Simulation summary

formula	space group	method	average volume per atom [Å³/atom]
triclinic Mg$_{2}$ZnBe$_{2}$Se$_{5}$	P1	r2SCANh	21.5